The reaction Zr(OH)2* + F* + H2O(g) → Zr(OH)3* + HF(g) at a top Zr atom (originally bonded to 6 F; already out on the surface, 6.4 Å from its lattice site) on fluorinated (-111) surface of monoclinic ZrO2 with 18.0 F atoms per nm² (restructured surface, 1.33 nm² supercell) was studied in HSE06-D3(BJ)//r²SCAN+rVV10 (remark: not checked against measurements; a state may be metastable; includes a rearrangement of the surface; the surface has many rebuilt forms, and lower ones may exist; the surface is metastable, as it has a lower form), where its reaction energy of the ligand's uptake equals 0.25 eV.